Simulation summary

According to PBE+U, Ca2MgV2O7 in Cmc21 has a lattice parameter a of 18.95 angstrom, a cell parameter along the b axis of 5.315 angstrom and a c-axis lattice parameter of 5.499 angstrom.
According to GGA-PBE, S4SnW in Imma (+1.5% biaxial strain in the (001) plane) has a mean atomic volume of 24.3 Å3/atom.
According to LDA, Mo2W in P-3m1 has an electronic DOS in a window of about ±0.2 eV centered on the Fermi energy of 0.578 states/eV per atom and a Fermi velocity averaged over the Fermi surface of 7.413 10⁵ m/s.
According to GGA-PBE, K3RbSeTe4 in Ima2 (remark: doubtful) has a harmonic average of the effective mass of holes over crystal directions of 3.010 m0.
At the MACE-MPA-0 (machine-learned potential) level, LiCuSn in P63/mmc shows a mean atomic volume of 17.2 Å3/atom.
When unstrained MnTe (NiAs type, P63/mmc) is measured, the band gap is 1.3 eV (bulk crystal). At the GGA-PBEsol level, manganese telluride in Cmc21 (+0.75% uniaxial strain along [010]) shows a computed bandgap energy of 1.14 eV.
According to GGA-PBE, Si2GeO6 in C2 (+1.5% uniaxial strain along [100], other dimensions held) has a computed smallest direct gap of 4.699 eV.
At the GGA-PBEsol level, As2GaIn3P2 in R3m (remark: doubtful: it includes the strain energy of another functional's geometry) shows a ΔEf of -0.19 eV per atom.